First-principles data

formula  space group  theory  shortest distance from Be to its first shell of neighbours [Å]  longest distance from Be to its first shell of neighbours [Å]
monoclinic Be3Hg2Se3Te2  Cm  HSE06 hybrid DFT  2.208  2.491
monoclinic beryllium zinc selenide (BeZnSe2)  Cm  HSE06 hybrid DFT  2.219  2.280